[r²SCAN] ScCo6Ge6 (P6/mmm) (remark: the magnetic order is undecided): net spin moment = 0.00 μB per atom